crystal	functional	lowest q = 0 optical phonon frequency ν_opt (minus sign if imaginary) [cm^-1]
wurtzite SiC	PET-OMAD-S (machine-learned potential)	257.0